Computed values

MgZnSnSiO6 (R3) was studied in WC (remark: doubtful: it includes the strain energy of another functional's geometry), where its mixing enthalpy with respect to R3 MgZnSn2O6 and R3 MgZnSi2O6 equals 31.68 meV atom⁻¹.